When a 2D sheet of TiMoTe4 is calculated with r²SCAN+SOC, the mean density of states in a window of roughly ±0.2 eV centred on E_F is 0.615 states/eV per atom.